DFT (r2SCAN) run on amorphous Hf oxynitride with 45% N (remark: a learned potential made the glass) finished: dielectric constant κ (static) = 23.1
r2SCAN+rVV10 run on a-C53Si38H9 (density 2.538 g/cm³) (remark: a learned potential made the glass) finished: tensile modulus = 237 GPa, mean bond length ⟨d⟩ = 1.874 angstrom, E_form = 0.258 eV/atom, pressure = -6.1 GPa
r2SCAN with HSE06's shift run on a-Si0.49Hf0.31Al0.2O1.267N0.422 (remark: a learned potential made the glass) finished: calculated optical gap E_opt from Tauc extrapolation = 4.59 eV, index of refraction (n) for 633 nm light = 1.879
r2SCAN with HSE06's shift run on a-(HfO2)0.82(SrO)0.18 (remark: a learned potential made the glass) finished: calculated optical gap E_opt from Tauc extrapolation = 5.37 eV, index of refraction (n) for 633 nm light = 2.025
DFT (r2SCAN) run on Fe62Co13B25 metallic glass (at.%) (remark: a learned potential made the glass) finished: dens. = 7.413 g/cm^3, average coordination number Z = 12.1, mean bond length ⟨d⟩ = 2.437 angstrom, E_form = -0.0118 eV/atom
r2SCAN with HSE06's shift run on a-(SnO2)0.743(In2O3)0.162(Ga2O3)0.036(SiO2)0.06 (remark: a learned potential made the glass) finished: calculated optical gap E_opt from Tauc extrapolation = 2.30 eV, index of refraction (n) for 633 nm light = 2.058
DFT (r2SCAN) run on Co90Zr10 metallic glass (remark: a learned potential made the glass) finished: dens. = 8.598 g/cm^3, average coordination number Z = 12.5, mean bond length ⟨d⟩ = 2.578 angstrom, E_form = 0.0192 eV/atom
r2SCAN with HSE06's shift run on a-Ge36As29Se35 (at.%) (remark: a learned potential made the glass; this method failed a lab check: Tauc gap, between like materials) finished: calculated optical gap E_opt from Tauc extrapolation = 0.786 eV
r2SCAN+rVV10 run on a-Si0.68Ca0.32O1.264N0.277 (remark: a learned potential made the glass) finished: dens. = 2.738 g/cm^3, tensile modulus = 83.3 GPa, mean cationic coordination number ⟨CN⟩ = 4.66, mean bond length ⟨d⟩ = 1.981 angstrom, E_form = -2.75 eV/atom
r2SCAN with HSE06's shift run on a-(HfO2)0.702(La2O3)0.19(SrO)0.107 (remark: a learned potential made the glass) finished: calculated optical gap E_opt from Tauc extrapolation = 5.45 eV, index of refraction (n) for 633 nm light = 2.031
r2SCAN+rVV10 run on a-Hf0.58Sr0.23Si0.19O1.615N0.103 (remark: a learned potential made the glass) finished: dens. = 6.894 g/cm^3, tensile modulus = 102 GPa, mean cationic coordination number ⟨CN⟩ = 5.80, mean bond length ⟨d⟩ = 2.167 angstrom, E_form = -3.39 eV/atom
a learned potential run on a-Se80Si20 finished: dens. = 3.480 g/cm^3, number density = 30.46 atoms/nm³, MCN = 2.402
DFT (r2SCAN) run on amorphous Sn57Zn24Hf11Ga8 oxide (remark: a learned potential made the glass) finished: dielectric constant κ (static) = 14.8
r2SCAN+rVV10 run on a-Ge47Sb19Se34 (at.%) (remark: a learned potential made the glass) finished: dens. = 5.142 g/cm^3, tensile modulus = 37.6 GPa, average coordination number Z = 3.18, mean bond length ⟨d⟩ = 2.548 angstrom, E_form = -0.0213 eV/atom
r2SCAN with HSE06's shift run on a-(Sc2O3)0.317(Al2O3)0.27(HfO2)0.413 (remark: a learned potential made the glass) finished: calculated optical gap E_opt from Tauc extrapolation = 5.66 eV, index of refraction (n) for 633 nm light = 1.957
r2SCAN with HSE06's shift run on amorphous Hf66Si34 oxynitride with 31% N (remark: a learned potential made the glass) finished: calculated optical gap E_opt from Tauc extrapolation = 3.96 eV, index of refraction (n) for 633 nm light = 2.103
r2SCAN+rVV10 run on a-Si0.7Ca0.24B0.06O1.346N0.256 (remark: a learned potential made the glass) finished: dens. = 2.521 g/cm^3, tensile modulus = 74.7 GPa, mean cationic coordination number ⟨CN⟩ = 4.38, mean bond length ⟨d⟩ = 1.884 angstrom, E_form = -2.70 eV/atom
r2SCAN+rVV10 run on a-(SnO2)0.626(SiO2)0.257(In2O3)0.117 (remark: a learned potential made the glass) finished: dens. = 5.677 g/cm^3, tensile modulus = 106 GPa, mean cationic coordination number ⟨CN⟩ = 5.37, mean bond length ⟨d⟩ = 2.014 angstrom, E_form = -2.02 eV/atom
DFT (r2SCAN) run on a-(TiO2)0.674(SiO2)0.257(La2O3)0.07 (remark: a learned potential made the glass) finished: dielectric constant κ (static) = 19.6
r2SCAN+rVV10 run on a-(Al2O3)0.299(ZrO2)0.39(SiO2)0.195(HfO2)0.117 (remark: a learned potential made the glass) finished: dens. = 4.497 g/cm^3, tensile modulus = 134 GPa, mean cationic coordination number ⟨CN⟩ = 5.20, mean bond length ⟨d⟩ = 1.944 angstrom, E_form = -3.35 eV/atom
r2SCAN with HSE06's shift run on a-Hf0.62Sr0.38O1.158N0.308 (remark: a learned potential made the glass) finished: calculated optical gap E_opt from Tauc extrapolation = 3.99 eV, index of refraction (n) for 633 nm light = 2.063
r2SCAN with HSE06's shift run on a-(Al2O3)0.56(La2O3)0.44 (remark: a learned potential made the glass) finished: calculated optical gap E_opt from Tauc extrapolation = 5.71 eV, index of refraction (n) for 633 nm light = 1.859
r2SCAN with HSE06's shift run on a-S70As30 (remark: a learned potential made the glass) finished: index of refraction (n) for 1550 nm light = 2.321
DFT (r2SCAN) run on a-(ZrO2)0.758(Ta2O5)0.161(La2O3)0.081 (remark: a learned potential made the glass) finished: dielectric constant κ (static) = 23.1